Simulation summary

Task: estimate the r2SCAN+rVV10 result for a sheet of 2H-WTe2 (P63/mmc) (2 layers).
Answer: VBM depth below vacuum 4.84 eV

Q: What does PBE give for neutral Li_i in tetragonal niobium phosphide (#109) (supercell of 36 atoms)?
A: The computed highest occupied to lowest unoccupied eigenvalue gap is 0.000 eV.

Task: estimate the PBEsol result for a neutral Zn interstitial in ZnSiAsSb (R3m) (28-atom cell).
Answer: greatest distance moved by any host atom 0.113 Å

Task: estimate the PET-OMAD-S (machine-learned potential) result for the (11-20) surface plane of rhombohedral ordered Ga0.4Al0.6P0.8As0.2 (#160) (d_slab = 3.9 Å).
Answer: surface formation energy 0.76 J/m2

Q: What does LDA give for a (110)-oriented film of aluminum arsenide (thickness ~12 Å, P replacing the outermost As atoms)?
A: The electron affinity is 4.58 eV.

Task: estimate the PET-OMat-S (machine-learned potential) result for the (11-20) surface plane of rhombohedral ZrWTi2C4 (#166) (d_slab = 7.8 Å).
Answer: surface formation energy 2.88 J/m2

Task: estimate the PBE result for a two-dimensional crystal of monoclinic SnPtSe4 (#15) (1-layer).
Answer: electron affinity 4.47 eV

Task: estimate the rVV10 result for neutral W_Te (site 5 of 6) in a sheet of ordered W0.25Mo0.75Se0.5Te1.5 (supercell of 24 atoms).
Answer: density of states N(E) averaged over approximately E_F ± 0.4 eV 0.325 states/eV per atom

Task: estimate the PBE result for the (11-20) surface plane of rhombohedral ordered AlP0.5As0.5 (#160) (d_slab = 5.9 Å).
Answer: electron affinity 5.13 eV

Task: estimate the PBE result for the (1 0 0) surface plane of MnP-type palladium monosilicide (d_slab = 8.4 Å).
Answer: surface formation energy 1.47 J/m2

Task: estimate the r²SCAN result for the (110) surface of Ti2CuAl (Pmmm) (4.6 Å film) (remark: doubtful: the cells may differ in a second way, such as a distortion that only some of them made, so their differences needn't come from the stated change).
Answer: work function Φ 4.60 eV

Task: estimate the PBE+D4 result for N_C in monoclinic silicon carbide (#12) (substitution level 1/14) (remark: doubtful).
Answer: net spin magnetization integrated over the cell 0.270 μ_B and largest atomic spin magnetic moment 0.051 μ_B

Task: estimate the LDA result for the (1 1 0) surface plane of orthorhombic titanium aluminide (#47) (d_slab = 4.7 Å).
Answer: work function Φ 4.25 eV

Q: What does LDA give for the (11-20) surface plane of trigonal AlBN2 (#156) (d_slab = 8.6 Å)?
A: The electron affinity is 2.75 eV.

Q: What does PBEsol give for Bi_Te in rhombohedral ordered GeTe0.25Se0.75 (#160) (substitution level 1/4)?
A: The substitution energy is 0.99 eV.

Task: estimate the r²SCAN result for neutral V_K (9-fold site) in rhombohedral K4ZnAs2 (#166) (supercell of 28 atoms).
Answer: net spin magnetization integrated over the cell 1 μ_B and largest atomic spin magnetic moment 0.064 μ_B